Hf4AlAs in I422, tetragonal was studied in DFT-r2SCAN, where its magnetic moment equals 0.0 μB/atom. hatchite (TlAgPbAs2S5) was studied in G0W0 with spin-orbit coupling, where its calculated band gap equals 2.2 eV. Gd4Mg3Co2 in P2/m, monoclinic was studied in DFT-r2SCAN, where its bulk modulus equals 44 GPa. Within DFT-r2SCAN, ZrTaOs(103) in Imma, orthorhombic is found to have a work function of 3.9 eV.